DFT results

Crystal  System  Functional  Remark  Excess specific resistance relative to the clean boundary [fΩ m²]  Areal resistance [fΩ m²]  Mean electron reflectivity seen from the (3 -4 0) grain [%]  Mean electron reflectivity seen from the (2 -11 10) grain [%]  G/A (Landauer) [×10¹⁵ S/m²]
interstitial C atom at the asymmetric Σ75 interface joining (3 -4 0) and (2 -11 10) faces of fcc Ir grains, 52.2° misorientation  rank 145 among 160 sites, lowest MLIP energy first, solute density 0.9 nm⁻²  PBEsol + spin-orbit coupling + Landauer transport  the same calculation in r2SCAN missed its lab check on pure metals' clean boundaries; it moved off that site as it relaxed  0.030  0.642  55.7  55.1  0.8630